Calculated properties

At the SCAN level, Au3NbSe3Te (space group R3m) (remark: doubtful: it includes the strain energy of another functional's geometry) shows a ΔH<sub>f</sub> of -0.4 eV/atom. At the GGA-PBEsol level, osmium aluminum boride (OsAl<sub>2</sub>B<sub>2</sub>) (space group P4/mbm) (remark: without LO-TO splitting) shows an ω<sub>max</sub>(Γ) of 781 cm-1. According to r²SCAN, the Eu-In-Cd compound Eu<sub>2</sub>In<sub>6</sub>Cd (space group P-3m1) has a v<sub>t</sub> (polycrystal) of 1.506 km/s and a Θ<sub>D</sub> (elastic) of 168.0 K. According to HSE, Hg2Cd3S4Te (space group R3m) (remark: doubtful: it includes the strain energy of another functional's geometry) has a ΔH<sub>f</sub> of -0.5 eV/atom. At the r²SCAN level, Al<sub>3</sub>Ga<sub>3</sub>Sb<sub>4</sub>As<sub>2</sub> (space group P3m1) shows a mass density of 4.748 g/cc, a mean NN distance of 2.566 Å, a unit cell dimension a of 4.245 Å, a unit-cell edge length c of 20.78 Å and a mean radius of the first coordination shell around the gallium site of 2.589 Å. At the HSE level, lead metatantalate (space group P-31m) shows a volume of 15 Å3/atom. At the r²SCAN level, the Nb-Co-Al compound NbCo<sub>6</sub>Al<sub>5</sub> (space group Cmmm) (remark: doubtful) shows a ΔH<sub>f</sub> of -0.5 eV/atom. At the rVV10 level, Mn<sub>5</sub>Si<sub>2</sub>Al (space group I4/mmm) shows an elastic stiffness coefficient c<sub>13</sub> of 182.2 GPa, an elastic stiffness coefficient c<sub>33</sub> of 283.9 GPa, an elastic stiffness coefficient c<sub>44</sub> of 136.3 GPa, a largest local spin magnetic moment μ<sub>spin</sub> of 1.575 μ_B, a MCA energy (positive for easy-axis anisotropy) of -0.061 meV atom⁻¹ and a magnetocrystalline anisotropy energy per unit volume (positive values favor an easy axis) of -0.852 MJ/m³.